{"compound": "monoclinic Al7BN8", "space_group": "No. 8", "system": "Na-on-B substitution (Na_{B}), ordered phase of the alloy", "method": "DD-RSH-CAM", "distance from the Na atom to its nearest neighbour, N (charge +1) [Å]": 2.24, "displacement of the Na atom from the lattice site (charge +1) [Å]": 0.22, "distance from the Na atom to its nearest neighbour, N (charge 0) [Å]": 2.21, "displacement of the Na atom from the lattice site (charge 0) [Å]": 0.16, "distance from the Na atom to its nearest neighbour, N (charge -1) [Å]": 2.22, "displacement of the Na atom from the lattice site (charge -1) [Å]": 0.17}
{"compound": "h-boron nitride", "space_group": "No. 194", "system": "Na-on-B substitution (Na_{B})", "method": "DD-RSH-CAM", "distance from the Na atom to its nearest neighbour, N (charge -2) [Å]": 2.13, "displacement of the Na atom from the lattice site (charge -2) [Å]": 0.94}